Simulation summary

crystal & space group & method & remark & energy relative to the composition-weighted average of AgAlS2 and AuAlS2 in their I-42d forms [meV/atom] \\
\hline
AgAuAl2S4 & I-4 & DFT-PBEsol & doubtful: the cell and its end members may not have kept one structure & -0.622 \\